Computed values

With SevenNet-l3i5 (machine-learned potential), we obtain for In2NAs (space group P-4m2) a bulk modulus of 74 GPa.

With MACE-MPA-0 (machine-learned potential), we obtain for ZrWN2 (space group P-3m1) a bulk modulus of 287 GPa.

With LDA, we obtain for BaPbHf2O6 (space group P4/mmm) a bulk modulus of 190 GPa.

With GFN1-xTB (tight binding), we obtain for Ga5AlN6 (space group Cm) a bulk modulus of 97 GPa.

With GFN1-xTB (tight binding), we obtain for Ga5NP4 (space group R3m) a bulk modulus of 71 GPa.

With PET-OMat-S (machine-learned potential), we obtain for trirutile zinc tantalate a bulk modulus of 182 GPa.

Calculations on Al3Co (space group Pm-3m) with PET-OMat-S (machine-learned potential) yield a bulk modulus of 132 GPa.

With r2SCAN, we obtain for In2GaP3 (space group P3m1) a bulk modulus of 73 GPa.

With SevenNet-0 (machine-learned potential), we obtain for TaNbN2 (space group P-3m1) a bulk modulus of 239 GPa.

Calculations on MnFePtNi (space group Pmmm) with SevenNet-l3i5 (machine-learned potential) yield a bulk modulus of 157 GPa.

Calculations on metallic rhodium (Rh) (space group Fm-3m) with PET-OMAD-S (machine-learned potential) yield a bulk modulus of 275 GPa. In experiments on Rh (Fm-3m), the bulk modulus is 280.1 GPa (fcc).

Calculations on B2 TiCu (space group Pm-3m) with PET-OMat-S (machine-learned potential) yield a bulk modulus of 123 GPa.

With SevenNet-0 (machine-learned potential), we obtain for tantalum monocarbide (TaC) (space group P-62m) a bulk modulus of 310 GPa. Measurements on TaC (rock salt, Fm-3m) find a bulk modulus of 283 GPa (single crystal, from measured single-crystal elastic constants).

With MACE-MPA-0 (machine-learned potential), we obtain for PbTe2O5 (space group P2_1/c) a bulk modulus of 16 GPa.

Calculations on In3AlGa2P3As3 (space group P31c) with MACE-MPA-0+D3(BJ) (machine-learned potential) yield a bulk modulus of 67 GPa.

With PBEsol, we obtain for Sn4Te3Se (space group R3m) a bulk modulus of 39 GPa.

With PET-OMat-S (machine-learned potential), we obtain for cadmium tin arsenide (CdSnAs2) (space group P-4m2) a bulk modulus of 44 GPa.

With PBE, we obtain for Cd2STe (space group R3m) a bulk modulus of 41 GPa.

With PET-OMat-S (machine-learned potential), we obtain for Na6Cr2O8BrCl (space group P4mm) a bulk modulus of 31 GPa.

With GFN1-xTB (tight binding), we obtain for CGeSi4 (space group Imm2) a bulk modulus of 111 GPa.

Calculations on Mg4HfSiO8 (space group F-43m) with PBEsol yield a bulk modulus of 156 GPa.

Calculations on AlGa2P2As (space group I-4m2) with PET-OMAD-S (machine-learned potential) yield a bulk modulus of 75 GPa.

Calculations on Co3RhAl4 (space group Im-3m) (on the lattice of Ru3RhAl4) with PBE yield a bulk modulus of 108 GPa.

Calculations on Cu3Au-type NbIr3 (7.5 GPa) with optB88-vdW yield a bulk modulus of 351 GPa.